First-principles data

## ordered KTa0.5Nb0.5O3 (Fm-3m, no. 225)
LDA (VWN) results
remark: doubtful: it includes the strain energy of another functional's geometry
energy of mixing ΔE_mix (reference states: KTaO3 and KNbO3, both in space group Pm-3m): 0.380 meV per atom